Compound	Space group	Case	Functional	Calculated electronic band gap [eV]
SnCoGe	F-43m	(110) surface, 6.2 Å film	HSE06	0.0